First-principles data

The reaction O-SiH(OH)2* + H2O → O-Si(OH)3* + H2 (co-reactant's ligand exchange; following O-H* + SiH(NMe2)3 → O-SiH(NMe2)2* + HNMe2 and then O-SiH(NMe2)2* + H2O → O-SiH(NMe2)(OH)* + HNMe2 and then O-SiH(NMe2)(OH)* + H2O → O-SiH(OH)2* + HNMe2; the grafted Si is bonded to one O of the surface) on (101) face of α-cristobalite (SiO₂) bearing 4.9 single silanols (≡Si–OH) per square nanometre (lateral cell size 1.63 nm²) was studied in transition-state theory on HSE06-D3(BJ)//r2SCAN+rVV10 with a CCSD(T) cluster correction (remark: r2SCAN+rVV10 missed its lab check on barriers; a higher saddle may lie on the way), where its log10 of the number of barrier crossings per second per free site from the gas at 1 Torr and 100 °C equals -15.5, its log10 of the number of barrier crossings per second per free site from the gas at 1 Torr and 200 °C equals -11.8, its log10 of the number of barrier crossings per second per free site from the gas at 1 Torr and 300 °C equals -9.4, its log10 of the number of barrier crossings per second per free site from the gas at 1 Torr and 400 °C equals -7.7, its base-10 logarithm of the forward reaction rate constant (s⁻¹) from the adsorbed complex at 100 °C equals -13.7 and its base-10 logarithm of the forward reaction rate constant (s⁻¹) from the adsorbed complex at 200 °C equals -8.2.
The etch step (*Ge)3GeBr + H2O(g) → (*Ge)2GeBr(OH) + *GeH (H2O breaking the Ge-Ge back bond) on Ge(111) with every top Ge atom bearing a single H (A = 1.25 nm² per surface cell) was studied in transition-state theory on r2SCAN+rVV10 (remark: this method missed its lab check on barriers), where its common logarithm of the reaction frequency per free site in s⁻¹ at 25 °C, gas supplied at 1 Torr equals -30.6, its common logarithm of the reaction frequency per free site in s⁻¹ at 250 °C, gas supplied at 1 Torr equals -16.4, its common logarithm of the reaction frequency per free site in s⁻¹ at 600 °C, gas supplied at 1 Torr equals -8.8, its log10 of the surface reaction rate constant in s⁻¹ at 25 °C, from the adsorbed state equals -24.8 and its log10 of the surface reaction rate constant in s⁻¹ at 250 °C, from the adsorbed state equals -9.6.